Calculated properties

β-gallium(III) oxide [C2/m, monoclinic], N–vacancy defect pair (N_O–V_O), on the O site with 3 Ga neighbours at a mean 1.91 Å and the O site with 4 Ga neighbours at a mean 2.01 Å, net spin 0 μB at charge +1 and 1 μB at charge 0, in a metastable form at charge +1 | HISS (remark: one charge is never the lowest (negative U); such values missed their lab check) | vertical optical transition energy for electron ionization at q = 0 3.17 eV
wurtzite aluminum nitride [P63mc, hexagonal], C–Ga defect pair (C_N–Ga_Al), charge -1, atom: Ga with 1 C at 1.92 Å and 3 N at 1.98 to 1.99 Å, part of the defect | HSE06 ΔSCF on r2SCAN geometries (remark: such values missed their lab check, which had only other elements) | ΔE_B(Ga 2p) relative to Ga_Al (q = 0) -1.14 eV
perovskite PbTiO3, (111) film at 0% biaxial strain, space group Cm | GGA-PBEsol (remark: not checked against measurements) | softest optical mode frequency at Γ (20 atoms per cell, LO-TO splitting not included) 43 cm-1 | frequency of the highest zone-center optical mode (20 atoms per cell, no LO/TO splitting) 812 cm-1
a regular As-As bond with added NH near the interface of Al2O3 on As-terminated In0.5Ga0.5As(001), 1.2 Å into the In0.5Ga0.5As from interface 1, the upper As-terminated (001) face of In0.5Ga0.5As against Al2O3 | r²SCAN (remark: one site in one model; one charge is only metastable; a lower structure may be missing; the passivant doesn't stay bonded at the defect; includes a wider rearrangement of the stack; the same calculation in HSE06 missed its lab check) | +2/+1 trap level above the In0.5Ga0.5As valence band edge -0.43 eV
the aqueous cleavage of the Ge-H bond of Ge(SiH3)3-H (a cluster model of SiGe) by NH2O⁻, 3 further explicit waters, etchant at 1 mol/L, associative path | ωB97M-V/SMD//B3LYP-D4 (remark: this method missed its lab check; the change with temperature is unreliable; ωB97M-V's barriers for Ge and SiGe are far above those from measured etch rates) | activation free energy at 80 °C (largest rise from the reactants or any earlier minimum) 136.0 kJ mol⁻¹ | base-10 logarithm of the per-bond Eyring rate in s⁻¹ at 80 °C and an etchant concentration of 1 mol L⁻¹ -7.2
amorphous Ga-Zn-O with Ga:Zn = 1:1, O atom (bonded to 2 Ga and 1 Zn; 3.59 Å from the defect) at interstitial H (charge +1; as a hydroxyl; nearest metals Ga at 2.4 Å, Ga at 2.5 Å, Ga at 2.6 Å, Zn at 2.9 Å and Zn at 3.1 Å) | r²SCAN (remark: such values missed their lab check; a learned potential made the glass; includes a lasting rearrangement of the glass) | NQCC C_Q for ¹⁷O 5.17 MHz | asymmetry η_Q of the quadrupole coupling tensor 0.46
amorphous Ga-Zn-O with Ga:Zn = 5:1, Ga atom (bonded to 4 O; 3.21 Å from the defect) at an O vacancy holding one H (charge +1; as H on metal; the missing O was bonded to 3 Ga; nearest metals Ga at 1.6 Å, Ga at 1.9 Å, Ga at 3.0 Å, Ga at 3.2 Å and Ga at 3.6 Å) | LAK on r2SCAN geometries (remark: such values missed their lab check; a learned potential made the glass; includes a lasting rearrangement of the glass) | NQCC C_Q for Ga-71 12.6 MHz
amorphous In-Zn-O with In:Zn = 2:1, In atom (bonded to 6 O at 2.08 to 2.51 Å), defect-free, quenched sample 6 | HSE06 on r2SCAN geometries (remark: such values missed their lab check, which had only other elements; a learned potential made the glass) | ¹¹⁵In quadrupole coupling C_Q (eQV_zz/h) -326 MHz
reaction TiI4* → TiI3* + I* on Al-terminated γ-TiAl(110) precovered with 17.5 Al per nm², 1.37 nm² cell | rev-vdW-DF2 (remark: this method missed its lab check on clean surfaces' barriers; an adsorbed state may be short-lived; it may split as it lands; DFT didn't follow the whole path) | activation barrier relative to the adsorbed reactant 0.03 eV
reaction Al(CH3CH(CH2)CH3)(acac)* → Al(CH3CH(CH2)CH3)* + acac* on Al/Cu-terminated θ-CuAl2(101), acac: acetylacetonate | harmonic transition-state theory on rev-vdW-DF2 (remark: this method missed its lab check on barriers) | log10(k_1/s⁻¹), forward step, T = 200 °C 0.3 | log10(k_1/s⁻¹), forward step, T = 300 °C 2.9 | log10(k_1/s⁻¹), forward step, T = 400 °C 4.7 | log10 of the backward rate constant in site⁻¹ s⁻¹ at 300 °C and unit coverages 7.4
O-covered 4H-SiC(11-20) (bare starting surface, 29.8 O nm⁻²), 1.07 nm² cell | r2SCAN+rVV10 (remark: a rebuilt layer, which a real surface needn't reach) | number of broken back bonds per cell 38
hydroxylated monoclinic HfO2(-111), with 2.3 terminal OH and 2.3 bridging OH per nm², Cl atom (in Cl5W; bonded to W, and to Hf of the surface) of reacted WCl6 (split into Cl5W (on Hf and O) and Cl (on Hf)), coverage 0.76 per nm² | PBEsol ΔSCF on r2SCAN+rVV10 geometries (remark: its lab check passed, but had no case like this; other products may be lower) | binding energy E_b of the chlorine 2p3/2 level with respect to the vacuum level of the surface without adsorbates (calibrated to one measured line) 204.04 eV
the reaction Al(C2H5)* + H* → Al* + C2H6* on Al-terminated Ni2Al3(10-11) | harmonic transition-state theory on r2SCAN+rVV10//rev-vdW-DF2 (remark: the same calculation in rev-vdW-DF2 missed its lab check on barriers) | log10(k_f/s⁻¹) at 200 °C, per site at unit coverages -5.6 | log10(k_f/s⁻¹) at 300 °C, per site at unit coverages -2.4 | log10(k_f/s⁻¹) at 400 °C, per site at unit coverages -0.1 | log10 of the backward rate constant in site⁻¹ s⁻¹ at 300 °C and unit coverages -0.7
gas-phase reaction Ru(C2H5)Cp(CO)2 + Si(NH2)(OSiH3)3 → Ru(NH2)Cp(CO)2 + Si(OSiH3)3(CH2CH3), second reactant: a molecular model of an amino group on oxide; surface modeled: silicon oxynitride | ωB97X-D3(BJ) | length of the first reactant's ruthenium–carbon bond undergoing reaction 2.13 Å | Mayer bond order of the reacting Ru-C bond in the first reactant 0.91 | atomic charge of Ru in the first reactant from Hirshfeld population analysis 0.33 e | length of the reacting Si–N bond in the second reactant 1.70 Å | Si–N Mayer bond order in the second reactant (reacting bond) 1.31 | Hirshfeld atomic charge of Si at the reaction center in reactant 2 0.58 e
the reaction CH3Br* → CH3* + Br* on Mo/N-terminated β-Mo2N(001) | harmonic transition-state theory on r2SCAN+rVV10//rev-vdW-DF2 (remark: the same calculation in rev-vdW-DF2 missed its lab check on barriers; a structure isn't fully relaxed; may include the slab's own magnetism) | log10(k_1/s⁻¹), forward step, T = 200 °C 13.0 | log10(k_1/s⁻¹), forward step, T = 300 °C 13.1 | log10(k_1/s⁻¹), forward step, T = 400 °C 13.1 | log10 of the backward rate constant in site⁻¹ s⁻¹ at 300 °C and unit coverages -6.3 | log10 of the fraction of gas-phase collisions with the surface that lead to reaction at 300 °C 0.0
HfZrO4 (HZO) [Pc, monoclinic], Y–vacancy defect pair (Y_Zr–V_O), an ordered alloy, in its lowest form at each charge | DD-r2SCAN (remark: not checked against measurements) | Ω_rel at q = 0 3.7 Å3
boundary diffusion of Ta in hcp Ru along the (11-23)[1-100] symmetric tilt boundary | r²SCAN (remark: this method missed its lab check) | energy of Ta in the substitutional position above its ground-state configuration there 0.00 eV | relative energy of the substitutional Ta–vacancy pair on Ru sites, referenced to the most stable Ta state there 1.56 eV | relative stability of the Ta interstitial/interstitialcy (energy above the lowest-energy Ta state there) 1.67 eV
insertion channel of the gas-phase GeH2 + In(CH3)3 reaction leading to In(GeH2CH3)(CH3)2 | ωB97M-V//ωB97X-D3(BJ) | enthalpy change from reactants to products at 298 K -202.4 kJ mol⁻¹ | reaction Gibbs energy Δ_rG at 100 °C and 1 bar -147.6 kJ mol⁻¹ | reaction Gibbs energy Δ_rG at 200 °C and 1 bar -132.5 kJ mol⁻¹ | reaction Gibbs energy Δ_rG at 300 °C and 1 bar -117.4 kJ mol⁻¹ | reaction Gibbs energy Δ_rG at 400 °C and 1 bar -102.4 kJ mol⁻¹
bare Mo(110), ordered monolayer of the phosphonic acid C7H9O3P (R-PO(OH)2 → RPO3H* + ½ H2, R = benzyl), 3.58 molecules per nm², 1 per cell | rev-vdW-DF2 (remark: this kind of calculation missed its lab check; such tilts were far too large) | inclination of the molecular tails to the surface normal 67 deg
fluorinated m-ZrO2(-111) with 18.0 F/nm², ligand transfer F* + HBr → Br* + HF, which hands Br to a top Zr atom (originally bonded to 5 F and 3 O), 1.33 nm² cell | r2SCAN+rVV10 (remark: not checked against measurements; the starting site has a lower form; the surface is metastable, as it has a lower form) | energy of the lowest-energy bound state located relative to the separated reactants -0.46 eV
Pca21 HfO2 with S replacing 3.12% of the anions, stress-free, Hf32O62S2 cell, lowest unconstrained path found for polarization reversal in 32 formula units | HSE06 on r2SCAN+rVV10 geometries (remark: the saddle is unconfirmed) | calculated band gap (at the transition state) 4.30 eV
amorphous phase of MgSiO3, one Kr atom, at one cell's bottleneck, in a ring of 3 Mg, 6 Si and 9 O atoms, centred 1.11 Å from the nearest atom of the undisturbed glass, closest contact Kr to O 2.61 Å | r2SCAN on r2SCAN+rVV10 geometries (remark: not checked against measurements; a learned potential made the glass; bonds of the glass change; a lower path may be missing) | gas permeation barrier, taken as the maximum insertion energy along the easiest path through the glass with respect to the free gas 4.66 eV | diffusion activation energy E_D (maximum along the most favourable pathway through the glass, measured from the most stable site) 3.20 eV
amorphous InGaZnO4, O atom (bonded to 2 In and 1 Ga; 2.80 Å from the defect) at interstitial H (charge -1; as H on metal; nearest metals Zn at 1.6 Å, In at 1.9 Å, Zn at 2.5 Å, Ga at 3.5 Å and Ga at 3.5 Å) | LAK on r2SCAN geometries (remark: such values missed their lab check; a learned potential made the glass; usually not the lowest form at this charge) | NQCC C_Q for ¹⁷O 5.68 MHz
wurtzite GaN [P63mc], Ca on Ga's site next to P on N's site, net spin 0 μB at charge +3 and 1 μB at charge +2, in a metastable form at charge +3 | HSE06 (remark: it has rearranged away from the named sites; one charge is never the lowest (negative U); the same atoms are lower as another defect) | mass-weighted atomic displacement between the relaxed +3 and +2 charge states 2.12 amu^½ Å | largest single-atom relaxation between charge states +3 and +2 0.12 Å
*SiH2I2 → *SiHI2 + *H on the Si/Ti-terminated Ti5Si3(0001) facet | r2SCAN+rVV10//rev-vdW-DF2 (remark: not checked against measurements; run without spin, with rev-vdW-DF2's change with spin added; the program warned about an electronic state; an adsorbate has partly split) | reaction energy at infinite separation of the adsorbed species -1.42 eV
P on Si's site with added H near the interface of HfO2/SiO2 on Si(001), 2.1 Å into the Si from interface 1, the upper (001) face of Si against SiO2 | TASK (remark: one site in one model; shallow levels aren't counted; includes a wider rearrangement of the stack) | thermodynamically stable charge state across the entire band gap of Si 0.00 e
fifth transition state in the aqueous cleavage of the Si-O bond of SiF3-OGa(OH)2(H2O) (a cluster model of a silicate of Ga) by HF, 3 further explicit waters, etchant at 1 mol/L, associative path; at this point: Si-O breaks | ωB97M-V/SMD//B3LYP-D4 | WBI(Si–O_leaving) 0.07 | IAO partial charge of the central Si 2.03 e | IAO charge q(O) of the leaving atom -0.90 e
fourth transition state in the aqueous cleavage of the Si-O bond of SiF3-OSi(OH)3 (a cluster model of SiO2) by H2O2 (keeping its O-O bond), 3 further explicit waters, etchant at 1 mol/L, associative path; at this point: Si-O breaks and H transfer | B3LYP-D4/C-PCM | Si–O distance to the leaving group 2.415 Å | magnitude of the unstable-mode frequency 447 cm-1
NbSi2 [P6222], Hf migration by the vacancy mechanism, on Nb's site, paired with a vacancy of Nb, rich limits set by the pure elements or spontaneous vacancies, ignoring other compounds | optB86b-vdW on r2SCAN geometries (remark: the same calculation in r2SCAN missed its lab check; an upper bound; diffusion in real samples may be far faster) | activation energy of diffusion with equilibrium vacancies, Nb-rich 8.28 eV | activation energy of diffusion with equilibrium vacancies, Si-rich 6.68 eV
initially clean Au(100) after adsorption of 5.9 I atoms per nm², removal of one surface atom as AuI(g), 1.34 nm² cell | rev-vdW-DF2//r2SCAN+rVV10 (remark: not checked against measurements; an upper bound) | removal energy at the easiest site found, with any ligands taken from the surface 3.10 eV
adsorbed HCOOH on Ir(111) with preadsorbed CO at 7.8 per nm², 1.03 nm² cell | optB88-vdW//rev-vdW-DF2 (remark: the same calculation in rev-vdW-DF2 missed its lab check on clean surfaces) | adsorption energy, with more negative values meaning stronger binding -0.56 eV | weakening of adsorption relative to the clean surface (positive if weaker) 0.20 eV
wurtzite beryllium oxide [P63mc, hexagonal], Sb incorporated on the Be sublattice (Sb_Be), charge +1 | HSE06 (partly with r2SCAN force constants) + T-matrix (remark: not checked against measurements; the defect's scattering is probably a little low; a charged defect's resonance can depend on the cell's size) | frequency of the lowest phonon-scattering resonance, sharp or broad, determined from scattering phase shifts 1.9 THz